Simulation summary

Task: estimate the HSEsol result for GeTiO4 (space group P312).
Answer: calculated smallest direct gap 5.784 eV

Task: estimate the r2SCAN0 result for the barium titanium oxide BaTiO3 (space group Pm-3m) (on the lattice of PbTiO3).
Answer: calculated smallest direct gap 4.355 eV
Measurements on unstrained BaTiO3 (Pm-3m) find a band gap of 3.41 eV (thermal gap from high-temperature equilibrium conductivity (above 600 C), conductivity minimum vs PO2).